Simulation summary

compound & symmetry & case & theory & remark & result \\
\hline
Mg2SnSiN4 & I-42m & at 4.5 GPa & PBEsol & - & hole mass (harmonic mean over directions) 1.429 m_e \\
CsKP3 & Fmmm & - & MS-PBEl & - & hole mass (harmonic mean over directions) 0.745 m_e \\
layered perovskite Sr2Nb2O7 & Cmc2_1 & -2% uniaxial strain along [100] & PBEsol & - & hole mass (harmonic mean over directions) 1.923 m_e; energy relative to the unstrained cell 4.045 meV/atom; uniaxial stress, positive in tension -4.494 GPa \\
K2HgSnSe4 & I-42m & - & PBEsol & - & hole mass (harmonic mean over directions) 0.900 m_e; shear modulus (Hill average) 11.74 GPa; Young's modulus (Hill average) 29.90 GPa; elastic constant C11 38.06 GPa; elastic constant C12 13.03 GPa \\
HoSb2O4Cl & P4/mmm & - & PBEsol & doubtful & hole mass (harmonic mean over directions) 2.186 m_e \\
C4H10N2S4 & P2_1/c & +1.5% shear strain between [010] and [001] & r2SCAN+D3(BJ) & - & hole mass (harmonic mean over directions) 1.334 m_e; energy relative to the unstrained cell 0.159 meV/atom; shear stress 0.273 GPa \\
CAsF5N2OS2 & P2_1/c & - & r2SCAN+rVV10 & doubtful & hole mass (harmonic mean over directions) 8.874 m_e \\
AgBC4N4 & P-43m & at 1.5 GPa & r2SCAN & doubtful & hole mass (harmonic mean over directions) 4.067 m_e \\
Sr3In3Ge2TaO14 & P321 & - & PBEsol & doubtful & hole mass (harmonic mean over directions) 3.878 m_e \\
C5H4F2OS2 & C2/c & +1% biaxial strain in the (100) plane & r2SCAN+rVV10 & doubtful & hole mass (harmonic mean over directions) 3.409 m_e \\
KFeAlH6 & P312 & - & TASK & doubtful & hole mass (harmonic mean over directions) 8.249 m_e \\
Sc2Ge2O7 & C2/m & at 9 GPa & GLLB-SC & - & hole mass (harmonic mean over directions) 2.218 m_e \\